Simulation summary

| Compound | Symmetry | Theory | Polycrystalline transverse sound velocity [km s⁻¹] | Debye temperature ΘD from the average sound velocity [K] |
|---|---|---|---|---|
| orthorhombic BaAl2S2Se2 | Cccm | PBEsol | 2.283 | 253.4 |
| orthorhombic La3Y3Zn3AlGa2 | Imm2 | MACE-MPA-0 (machine-learned potential) | 2.167 | 246.0 |